* C [Fmmm], sheet, 4 layers: rVV10 cleavage energy E_cl 0.46 J/m^2
* MoPBr [R3m], sheet, 1 layer: PBE+D3(BJ) cleavage energy E_cl 0.98 J/m^2